{"formula": "Y2CrFe", "sg": "R3m", "xc": "DFT-r2SCAN", "density of states at the Fermi level [per eV per atom]": 0.87}
{"formula": "AgMn3(BO3)4", "sg": "R32", "xc": "r²SCAN+U", "density of states at the Fermi level [per eV per atom]": 0.097}
{"formula": "Sr2TiTaO6", "sg": "P4/mmm", "xc": "r²SCAN+U", "density of states at the Fermi level [per eV per atom]": 0.13}
{"formula": "Ba2Zn5Al3", "sg": "P-4m2", "xc": "DFT-r2SCAN", "density of states at the Fermi level [per eV per atom]": 0.56}
{"formula": "Y3Mg2Cu7", "sg": "R-3m", "xc": "DFT-r2SCAN", "density of states at the Fermi level [per eV per atom]": 0.63}
{"formula": "NdPt2Ge2", "sg": "P4/nmm", "xc": "DFT-r2SCAN", "density of states at the Fermi level [per eV per atom]": 0.49}
{"formula": "Y3Rh2Cu", "sg": "P4/mmm", "xc": "DFT-r2SCAN", "density of states at the Fermi level [per eV per atom]": 0.62}
{"formula": "Hf3Zr2Pt3", "sg": "P63/mcm", "xc": "DFT-r2SCAN", "density of states at the Fermi level [per eV per atom]": 0.66}
{"formula": "TbScSb", "sg": "P4/nmm", "xc": "r²SCAN+rVV10", "density of states at the Fermi level [per eV per atom]": 0.65}
{"formula": "Sr6AgIn5", "sg": "Cmmm", "xc": "DFT-r2SCAN", "density of states at the Fermi level [per eV per atom]": 0.62}
{"formula": "Rh5Sn", "sg": "C2/m", "xc": "DFT-r2SCAN", "density of states at the Fermi level [per eV per atom]": 1.25}
{"formula": "BaFeIrP2", "sg": "I-4m2", "xc": "DFT-r2SCAN", "density of states at the Fermi level [per eV per atom]": 0.70}
{"formula": "Cu8Ga2Si", "sg": "C2/m", "xc": "DFT-r2SCAN", "density of states at the Fermi level [per eV per atom]": 0.25}
{"formula": "ScPd3Si2", "sg": "C2/m", "xc": "DFT-r2SCAN", "density of states at the Fermi level [per eV per atom]": 0.51}
{"formula": "RuPt2Sn4", "sg": "R-3m", "xc": "DFT-r2SCAN", "density of states at the Fermi level [per eV per atom]": 0.42}
{"formula": "RbPdTeO6", "sg": "P312", "xc": "DFT-r2SCAN", "density of states at the Fermi level [per eV per atom]": 0.30}